A neutral Ag vacancy in AuAgCuIn (space group P3m1) (36-atom cell) was studied in r2SCAN (remark: doubtful: the cells may differ in a second way, such as a distortion that only some of them made, so their differences needn't come from the stated change), where its maximum host-atom displacement equals 0.320 Å.

Within LDA, a neutral Mn monovacancy (V_Mn) in a sheet of TiMn2S6 (supercell of 27 atoms) is found to have a VBM depth below vacuum of 5.75 eV.

Within r2SCAN, a neutral Nb vacancy in Nb3W (space group R-3m) (32-atom cell, Nb-rich) is found to have an E_f of 3.07 eV.

Within OFR2, Ti2TaSiGe5 (space group C2, no. 5) (remark: doubtful: it includes the strain energy of another functional's geometry) is found to have an E_f of -0.37 eV/atom.

S substituting for Br in Cs2PoCl2Br4 (space group I4/mmm) (1 in 16) was studied in PBEsol, where its calculated widest gap in the density of states around EF equals 1.990 eV and its calculated ε(lowest unoccupied) − ε(highest occupied) equals 0.209 eV.

La substituting for Y in YFeSi (space group P4/nmm) (1 in 8) was studied in r2SCAN, where its energy of substitution equals 0.36 eV.

Ru replacing Ir (Ru_Ir) in TaIrSi (space group F-43m, no. 216) (sublattice concentration 1/16) was studied in SG4, where its energy of substitution equals 1.46 eV.

Cu4AlGa2BS8 (space group C2, no. 5) was studied in LDA (remark: doubtful: it includes the strain energy of another functional's geometry), where its enthalpy of mixing ΔH_mix from the I-4 end members Cu2AlGaS4 and Cu2GaBS4 equals 17.61 meV atom⁻¹.

Sc6As2PSb3 (space group C2/m, no. 12) was studied in SOGGA11, where its average volume per atom equals 23.2 Å^3/atom.

Within r2SCAN, Mo replacing Nb (Mo_Nb) (site 1 of 2) in Hf2Nb3C5 (space group C2/m, no. 12) (sublattice concentration 1/9) is found to have a density of electronic states g(E) within roughly 0.4 eV on either side of the Fermi level of 0.270 states/eV per atom.

O replacing F (O_F) in MgTl2MnF6 (space group Fm-3m, no. 225) (sublattice concentration 1/18) was studied in HSE06, where its calculated ε(lowest unoccupied) − ε(highest occupied) equals 2.675 eV, its total magnetic moment per cell equals 14 μ_B and its highest spin magnetic moment among all atomic sites equals 4.488 μ_B.

A neutral S monovacancy (V_S) in a sheet of Hf2SnS6 (36-atom supercell, referenced to the pure elements) was studied in r2SCAN+D3(BJ)-ATM (remark: doubtful: it includes the strain energy of another functional's geometry), where its E_f equals 1.93 eV.

A sheet of Nb2CSSe (space group P3m1) (3 layers) was studied in r2SCAN+rVV10 (remark: doubtful), where its work function equals 5.17 eV.

Ca4MgNbO6 (space group C2/m, no. 12) was studied in optB86b-vdW (remark: doubtful: it includes the strain energy of another functional's geometry), where its enthalpy of mixing ΔH_mix from the C2/m end members Mg5NbO6 and Ca5NbO6 equals 25.80 meV atom⁻¹.

VPt3Se6Te2 (space group P-3m1, no. 164) was studied in r2SCAN+rVV10, where its density of electronic states g(E) within roughly 0.4 eV on either side of the Fermi level equals 0.408 states/eV per atom, its spin polarization around the Fermi energy equals 53.28 % and its highest spin magnetic moment among all atomic sites equals 1.807 μ_B.

InGa3Al2As6 (space group C2, no. 5) was studied in HSE06, where its average volume per atom equals 23.8 Å^3/atom.